First-principles data

Crystal; Space group; Case; Theory; Remark; Result
MnNiTe₂; R3̄m, no. 166; (112̄0) slab, 3.8 Å film; GGA-PBEsol; doubtful; "nearest-neighbor distance averaged over all atoms 2.509 Å; slab thickness d between the centres of the outermost atoms 2.592 Å; minimum distance between any two atoms 2.483 Å"
Ag₄As₂Sr; R3̄m, no. 166; (101̄1) slab, 3.9 Å film; GGA-PBE; -; "nearest-neighbor distance averaged over all atoms 2.641 Å; slab thickness d between the centres of the outermost atoms 3.423 Å; minimum distance between any two atoms 2.483 Å"
Bi₂Ir; P2₁/c, no. 14; (010) slab, 10.2 Å film; GGA-PBEsol; -; "nearest-neighbor distance averaged over all atoms 2.670 Å; slab thickness d between the centres of the outermost atoms 9.013 Å; minimum distance between any two atoms 2.603 Å"
Ga3P2As; Imm2; (010) surface, 17.5 Å film; GGA-PBEsol; -; "nearest-neighbor distance averaged over all atoms 2.360 Å; slab thickness d between the centres of the outermost atoms 16.01 Å; minimum distance between any two atoms 2.329 Å"
BaIn₄; I4/mmm, no. 139; (100) slab, 7.4 Å film; GGA-PBEsol; -; "nearest-neighbor distance averaged over all atoms 3.114 Å; slab thickness d between the centres of the outermost atoms 5.386 Å; minimum distance between any two atoms 2.931 Å"
Bi2Sb2STe5; Cm; (010) surface, 8.5 Å film; GGA-PBEsol; -; "nearest-neighbor distance averaged over all atoms 2.750 Å; slab thickness d between the centres of the outermost atoms 12.26 Å; minimum distance between any two atoms 2.445 Å"
marcasite FeTe₂; -; (010) slab, 15.2 Å film; DFT-LDA; doubtful; "nearest-neighbor distance averaged over all atoms 2.462 Å; slab thickness d between the centres of the outermost atoms 14.19 Å; minimum distance between any two atoms 2.373 Å"
SSe₅Zn₆; Cm, no. 8; (010) slab, 6.0 Å film; GGA-PBE; -; "nearest-neighbor distance averaged over all atoms 2.395 Å; slab thickness d between the centres of the outermost atoms 4.315 Å; minimum distance between any two atoms 2.343 Å"
As₂Ni; -; slab cut parallel to the (001) plane, about 9 Å thick, with Fe for the outermost Ni; GGA-PBEsol; -; "nearest-neighbor distance averaged over all atoms 2.273 Å; separation of the outermost nuclei along the surface normal 6.792 Å; shortest interatomic distance between a substituted site and the remainder of the film 2.235 Å"
Ni₃Pd₂; I4/mmm, no. 139; (110) slab, 7.6 Å film; GGA-PBE; -; "nearest-neighbor distance averaged over all atoms 2.458 Å; slab thickness d between the centres of the outermost atoms 5.934 Å; minimum distance between any two atoms 2.373 Å"
O₄SnZr; I4₁/amd, no. 141; (001) slab, 5.2 Å film; GGA-PBE; -; "nearest-neighbor distance averaged over all atoms 2.041 Å; slab thickness d between the centres of the outermost atoms 5.156 Å; minimum distance between any two atoms 1.968 Å"
Al₄CuIr; R3̄m, no. 166; (112̄0) slab, 4.1 Å film; GGA-PBE; -; "nearest-neighbor distance averaged over all atoms 2.460 Å; slab thickness d between the centres of the outermost atoms 2.092 Å; minimum distance between any two atoms 2.415 Å"